First-principles data

the gas-phase dissociative ionization e⁻ + Rh(EtCp)(CO) → Rh(CO)⁺ + EtCp + 2 e⁻ was studied in ωB97M-V//ωB97X-D3(BJ) (remark: not checked against measurements; a ground state's spin is unsure), where its 0 K thermochemical limit for the reaction equals 10.55 eV.
polar orthorhombic (Pca21) Hf$_{0.5}$Zr$_{0.5}$O$_{2}$ with Ca on 3.12% of the cation sites and compensating vacancies on 1.56% of the O sites (single-domain (111) epitaxial film at +2% in-plane biaxial strain, single Zr$_{16}$Hf$_{15}$CaO$_{63}$ SQS, 1 ∥ long axis, 3 ∥ polarization defined relative to the fluorite phase) was studied in DFT (LDA) (remark: not checked against measurements), where its C11 equals 325 GPa, its C22 equals 382 GPa, its C33 equals 381 GPa, its C23 equals 127 GPa, its C13 equals 108 GPa and its C12 equals 138 GPa.
zinc blende AlN with Gd on 8.33% of the cation sites (stress-free, one quasi-random Al44Gd4N48 cell) was studied in r²SCAN+rVV10, where its mean atomic charge of Al from Bader analysis equals 2.49 e, its mean atomic charge of Gd from Bader analysis equals 1.84 e and its mean atomic charge of N from Bader analysis equals -2.43 e.
Within DFT (r2SCAN), a Ga atom (bonded to 4 O; 2.60 Å from the defect) at interstitial H (charge -1; as a hydroxyl; nearest metals Zn at 2.6 Å, Zn at 2.6 Å, Ga at 2.6 Å, Ga at 2.6 Å and In at 2.9 Å) in amorphous phase of In-Ga-Zn-O with 1:1:2 cation stoichiometry (remark: not checked against measurements; a learned potential made the glass; metals trap two of the electrons, and in HSE06 such forms are almost never as stable as charge +1; includes a lasting rearrangement of the glass; without the cell's charged background, about 0.2 eV higher per unit of positive charge; with the core hole its sign may differ) is found to have an initial-state ΔBE(Ga 1s) vs. the Ga mean in the defect-free film of 0.04 eV and a defect-induced initial-state shift in the Ga 1s binding energy of the same atom of -0.34 eV.
Within r²SCAN on r²SCAN+rVV10 geometries, a C atom (bonded to 3 H and N; one of 2 alike) of gaseous (dimethylamino)trimethylsilane (SiMe3(NMe2)) (free molecule) is found to have a ground-state QTAIM charge of C of 0.34 e and a final-state Bader charge of C, including the core-hole charge of -0.76 e.
Within transition-state theory on r²SCAN-D4//PBE0-D3(BJ), the gas-phase reaction AlMe2(OiPr) + H2O → AlMe(OH)(OiPr) + CH4 (remark: not checked against measurements; the reactants first form a complex; the barrier from the reactants' complex may be much higher) is found to have a log10(k′/s⁻¹), with k′ the pseudo-first-order rate constant at 100 Pa co-reactant and 200 °C of 4.8, a log10(k′/s⁻¹), with k′ the pseudo-first-order rate constant at 100 Pa co-reactant and 300 °C of 4.3 and a log10(k′/s⁻¹), with k′ the pseudo-first-order rate constant at 100 Pa co-reactant and 400 °C of 4.1.
germanium-doped wurtzite AlN (12.5% of the cation sites) with 4.17% compensating cation vacancies (cell and ions relaxed to zero stress, single Al$_{40}$Ge$_{6}$N$_{48}$ SQS cell) was studied in hybrid DFT (HSE06) (remark: this method missed its lab check), where its calculated VBM–CBM gap (counting any defect levels) equals 3.66 eV.
Within r²SCAN on r²SCAN+rVV10 geometries, an F atom (bonded to Si of the surface; accepting an H bond from N) of reacted MoF6 (split into F5H2MoN (with NH2 from the slab, with no bond to the surface) and F (on Si)) on β-Si$_{3}$N$_{4}$(0001) (6.0 NH$_{2}$/nm², 6.0 NH/nm²) (adsorbed at an areal density of 0.67/nm²) (remark: other products may be lower) is found to have a ground-state QTAIM charge of F of -0.86 e, a final-state Bader charge of F, including the core-hole charge of -0.05 e and a Bader electrons gained by the adsorbate upon core-hole creation (overestimates the charge transfer) of 0.12.
Within RPBE//rev-vdW-DF2, dissociation of adsorbed SiH$_{2}$ into adsorbed SiH and an adsorbed H atom on Ni-terminated δ-Ni$_{2}$Si(100) (axes b < a < c) (remark: not checked against measurements) is found to have a ΔE$_{r}$ (each adsorbed species calculated separately) of -0.06 eV.
O-site F (FO) in hexagonal lanthanum oxide (P-3m1) (at the 1a Wyckoff position with 6 La + 6 O neighbours, average distance 2.94 Å) was studied in DFT (r2SCAN), where its fluorine Bader net charge at a total defect charge of +1 equals -0.86 e.
The reaction H* + H* → H2(g) (recombinative desorption) at two neighbouring atoms of a step's edge (Si-H and Si-H) on H-covered Si(001)-2×1 with unrebonded SB steps (4.73 nm² cell) was studied in r²SCAN+rVV10, where its zero-point vibrational energy correction to the barrier height equals -0.11 eV and its ΔZPE of reaction (to separated products) equals -0.15 eV.
Within r²SCAN ΔSCF on r²SCAN+rVV10 geometries, a surface Ni atom (bonded to 6 Al and 3 Ni, and to C of the adsorbate; 0.1 Å below the adsorbate-free surface's top heavy atom; one of 2 alike) beside reacted Cr(CO)6 (split into C5CrO5 (on Al and Ni) and CO (on Ni)) on bare NiAl(110) surface (adsorbed at an areal density of 1.08/nm²) (remark: its lab check passed, but had no case like this; other products may be lower) is found to have a Ni 2p3/2 core-electron binding energy (CEBE) from E$_{F}$ on a scale anchored to one measured line of 852.94 eV, a ΔE$_{B}$(Ni 2p3/2) relative to the substrate line of 0.07 eV, an initial-state contribution to the Ni 2p3/2 core-level shift relative to the substrate peak of 0.21 eV and a final-state relaxation term in BE(Ni 2p3/2) − BE(substrate Ni 2p3/2) of -0.14 eV.
Within DFT (r2SCAN), a Ga atom (with a share of the trapped electrons; neighbours O at 1.84, 1.84 and 1.94 Å; nearest metal Ga at 2.60 Å; 2.92 Å from the defect) at an O vacancy holding one H (charge -1; as H on metal; the missing O was bonded to 1 In, 1 Ga and 1 Zn; nearest metals Zn at 2.0 Å, In at 2.1 Å, Ga at 2.2 Å, Ga at 2.6 Å and Ga at 2.9 Å) in InGaZnO$_{4}$ in the amorphous phase (remark: not checked against measurements; a learned potential made the glass; it may ionize in a larger cell; metals trap two of the electrons, and in HSE06 such forms are almost never as stable as charge +1; without the cell's charged background, about 0.2 eV higher per unit of positive charge; with the core hole its sign may differ) is found to have an initial-state ΔBE(Ga 1s) vs. the Ga mean in the defect-free film of -0.23 eV and a defect-induced initial-state shift in the Ga 1s binding energy of the same atom of -0.09 eV.
Within ωB97M-V/SMD//B3LYP-D4, the aqueous reaction of the HF2⁻ ion with NbO(OH)2-NHNbO(OH)2 (a model cluster for the oxidised surface of niobium nitride) that breaks the Nb–N bond (3 extra explicit H2O, [etchant] = 1 M, incoming ligand coordinates to the metal first) (remark: this method missed its lab check; no saddle was found, so a constrained structure stands in for it; includes the metal's uptake of water; the metal may hold too few waters; forms with a further bridge, which can be much lower, were left out) is found to have a Gibbs free energy of TS3 (Nb-N bond cleavage) relative to the separated reactants at 25 °C of -77.1 kJ/mol.
The reaction O-H* + AsH3 → O-AsH2* + H2 on amorphous Si$_{2}$N$_{2}$O substrate exposing 1.7 NH$_{2}$, 3.4 OH and 3.4 NH sites per square nanometer (surface cell area 1.18 nm², p = 10 Pa) was studied in transition-state theory on rev-vdW-DF2//r²SCAN+rVV10 (remark: this method missed its lab check on sticking probabilities; its edge-sharing tetrahedra may be unusually reactive; one patch of a glass that a learned potential made; the slab has a lower form; with estimated vibrations), where its log10 of the net rate per site in s⁻¹ at 150 °C, ignoring competing reactions equals -23.7, its log10 of the net rate per site in s⁻¹ at 250 °C, ignoring competing reactions equals -19.0, its log10 of the net rate per site in s⁻¹ at 350 °C, ignoring competing reactions equals -15.8 and its log10 of the net rate per site in s⁻¹ at 450 °C, ignoring competing reactions equals -13.4.
Within RPBE//rev-vdW-DF2, an additional PF$_{3}$ on Rh(111) already covered with 3.0 PF$_{3}$/nm² (supercell area of 1.01 nm²) (remark: the same calculation in rev-vdW-DF2 missed its lab check on clean surfaces) is found to have an adsorption energy (negative values indicate binding) of -1.17 eV and a ΔE$_{ads}$ relative to the clean surface (positive = weaker adsorption) of 0.03 eV.
polar orthorhombic (Pca21) ZrO2 with La on 12.5% of the cation sites, Si on 6.25% of the cation sites and compensating vacancies on 3.12% of the O sites (stress-free, one quasi-random Zr26La4Si2O62 cell, single domain, axis 1 the long one and 3 along the polarization as counted from fluorite) was studied in r²SCAN+rVV10 (remark: the polar phase is strongly distorted; functionals disagree widely), where its clamped-ion term e33^(0) equals 0.46 C m⁻² and its internal-strain contribution to the piezoelectric constant e33 equals -1.59 C m⁻².
A freestanding (110) thin film (t = 0.72 nm) of scandium trialuminide (Pm-3m) (5 atomic layers, Al-terminated on both sides, ordered O adlayer of 4.2 atoms/nm² on the top surface) was studied in DFT (r2SCAN) (remark: not checked against measurements), where its surface binding energy per adsorbed O atom with respect to ½ O$_{2}$ (negative if favourable, not ZPE-corrected) equals -4.58 eV.
Within r²SCAN+rVV10, the reaction [C6H13S]* + MoO2Cl2 → Cl* + [C6H13S]MoO2Cl at a full inhibitor layer of hexanethiol (bound by HexSH → C6H13S* + ½ H2; 5.6 per nm²) on bare TiN(100) surface (surface cell area 1.78 nm²) (remark: not checked against measurements; other bonds change too) is found to have a ΔE, separated reactants → separated products of 1.37 eV.
Within harmonic transition-state theory on rev-vdW-DF2, the elementary step RuCl2(CO)3* + AlCl3* → RuCl(CO)3* + AlCl4* on Al-terminated RuAl(100) (remark: this method missed its lab check on barriers; only an estimate, as no saddle converged) is found to have a log10(k$_{f}$/s⁻¹) at 200 °C, per site at unit coverages of 10.1, a log10(k$_{f}$/s⁻¹) at 300 °C, per site at unit coverages of 10.4, a log10(k$_{f}$/s⁻¹) at 400 °C, per site at unit coverages of 10.7 and a log10 of the reverse rate constant in s⁻¹ at 300 °C, per site at unit coverages of 4.7.
Within binary-encounter-Bethe (BEB) theory on Hartree-Fock orbitals with an ωB97M-V threshold, gaseous TiF4(PH3) (name: tetrafluoro(phosphine)titanium) (remark: not checked against measurements; Hartree-Fock's electronic state may differ from DFT's) is found to have a maximum of the total ionization cross section σ$_{ion}$(E) for electron collisions of 10.2 Å² and a position of the maximum in the electron ionisation cross-section of 102 eV.
TiO$_{2}$ in the rutile structure with Ti partially replaced by Be and Ta (1 and 2, respectively, in 8 formula units) (most stable configuration found, fully relaxed cell, monoclinic Cm, parent rutile axes with a ≤ b, monodomain, constant strain, T = 0 K) was studied in DFT (LDA) (remark: the same calculation in r2SCAN+rVV10 missed its lab check; the rutile cell is partly reconstructed; the cell is polar, so this may be a frozen ferroelectric's response; undoped rutile TiO2 comes out much too soft), where its orientationally averaged static dielectric constant equals 69.0, its static dielectric constant ε$_{0}$ in the a direction equals 58.3, its static ε$_{r}$ along b equals 97.1 and its static dielectric constant along c equals 51.6.
Within r²SCAN+rVV10, one Ne atom in amorphous Si:H at 10 at.% H concentration (cell composition H$_{12}$Si$_{108}$) (one cell's bottleneck, TS, ring atoms: 16 Si, center to nearest atom of undisturbed glass: 1.38 Å, shortest contact: Ne–H 2.00 Å) (remark: a learned potential made the glass) is found to have a maximum guest harmonic frequency in the frozen-host approximation of 280 cm^-1 and an ω$_{harm}$ of the guest (2nd highest mode, fixed host) of 170 cm^-1.
The reaction Si-N + H2O → Si-OH + H-N of one molecule with one Si-N bond in amorphous silicon nitride with 20 at.% incorporated H (SiN:H, simulated as Si$_{44}$N$_{62}$H$_{26}$) (one bond chosen as representative, 1.8 Å long, coordination 4 N at the attacked Si and 3 Si at the leaving N, angles to the bond at that N 113° and 140°) was studied in r²SCAN+rVV10 (remark: barely checked against measurements; the glass is a bond-switching model; probably about 0.2 eV too low, to judge by coupled cluster on molecules; the attacked bond doesn't fully break; includes a lasting rearrangement of the glass), where its transition-state energy relative to the gas-phase molecule and pristine glass equals 1.90 eV.